Computed values

[r2SCAN+rVV10] Ba6Sb2Te3 (R-3c): incompressibility = 23 GPa
[r²SCAN] FeWN2 (P63mc): incompressibility = 282 GPa